{"compound": "gaseous Te(OMe)⁺", "system": "triplet, cation of: methoxotellurium", "method": "r2SCAN-D4//ωB97X-D3(BJ)", "remark": "the singlet is spin-contaminated, so the true gap is probably about twice this", "E(singlet) − E(triplet) [eV]": 0.27}
{"compound": "polar orthorhombic (Pca21) HfO2 with Mg on 6.25% of the cation sites and Ta on 12.5% of the cation sites", "system": "stress-free, one quasi-random Hf26Ta4Mg2O64 cell, single domain, axis 1 the long one and 3 along the polarization as counted from fluorite", "method": "r2SCAN+rVV10", "clamped-ion piezoelectric constant e33 [C/m2]": 0.59, "internal-relaxation part of the piezoelectric stress coefficient e33 [C/m2]": -2.06, "clamped-ion elastic constant C33 [GPa]": 458}
{"compound": "gas-phase reaction Hf(NEtMe)4 + NH3 → Hf(NH2)(NEtMe)3 + HNEtMe", "method": "transition-state theory on ωB97M-V//PBE0-D3(BJ)", "remark": "not checked against measurements; the barrier from the reactants' complex may be much higher", "log10 of the pseudo-first-order rate coefficient (s⁻¹) at 200 °C under 100 Pa of the co-reactant": 0.5, "log10 of the pseudo-first-order rate coefficient (s⁻¹) at 300 °C under 100 Pa of the co-reactant": 0.7, "log10 of the pseudo-first-order rate coefficient (s⁻¹) at 400 °C under 100 Pa of the co-reactant": 1.0}
{"compound": "amorphous In-Ga-Zn-O (In:Ga:Zn = 5:1:3)", "system": "O atom (bonded to 1 In, 1 Ga and 2 Zn; 2.81 Å from the defect) at interstitial H (charge -1; as H on metal; nearest metals Zn at 1.7 Å, In at 1.8 Å, Zn at 2.6 Å, Zn at 3.1 Å and Ga at 3.2 Å)", "method": "r²SCAN", "remark": "such values missed their lab check; a learned potential made the glass; usually not the lowest form at this charge", "¹⁷O quadrupole coupling constant (C_Q) [MHz]": -2.61, "asymmetry parameter η of the electric field gradient tensor": 0.40}
{"compound": "Al3O3N (amorphous)", "system": "reaction Al-N + H2O → Al-OH + H-N of one molecule with one Al-N bond, average of 3 typical bonds", "method": "rev-vdW-DF2 on r2SCAN+rVV10 geometries", "remark": "the same calculation in r2SCAN+rVV10 missed its lab check on reaction energies; a learned potential made the glass; the search is unsure in glasses with a metal; many such bonds gave no path; at some sites the attacked bond doesn't fully break", "energy of the product minus that of the free molecule plus the empty glass [eV]": 0.57}
{"compound": "low-density a-InGaZnO4 (ρ = 4.75 g/cm³)", "system": "O atom (neighbours Ga at 1.82 Å (which has 4 O), In at 2.05 Å (4 O), Zn at 2.17 Å (4 O); 3.08 Å from the defect) at an O vacancy holding one H (charge +1; as H on metal; the missing O was bonded to 2 In and 1 Ga; nearest metals Ga at 1.7 Å, In at 2.1 Å, Zn at 3.3 Å, In at 3.4 Å and In at 3.6 Å)", "method": "HSE06 ΔSCF on r2SCAN geometries", "remark": "not checked against measurements; a learned potential made the glass; includes a lasting rearrangement of the glass; without the cell's charged background, about 0.2 eV higher per unit of positive charge", "O 1s chemical shift in binding energy, referenced to the average of all O sites in the defect-free film [eV]": -0.11}
{"compound": "aqueous cleavage of the Si-O bond of Si(CH2Cl)(OH)2-OSiH3 (a cluster model of a low-k film or a silane's monolayer) by HF", "system": "1 M etchant, 3 more waters treated explicitly, associative channel", "method": "r2SCAN-D4/SMD//B3LYP-D4", "remark": "this method missed its lab check", "ΔG‡ at 25 °C (maximum rise in G from the reactants or any prior minimum) [kJ/mol]": 46.4, "decadic logarithm of the Eyring–Polanyi rate per bond in s⁻¹ at 25 °C with etchant at 1 mol dm⁻³": 4.7}
{"compound": "SiH2(NEt2)2 adsorbed on chlorinated monoclinic HfO2(-111), with 2.3 terminal Cl and 6.9 bridging Cl per nm²", "system": "coverage 0.57 per nm², intact", "method": "r2SCAN+rVV10", "remark": "not checked against measurements", "E_ads (negative for stable adsorption) [eV]": -0.68}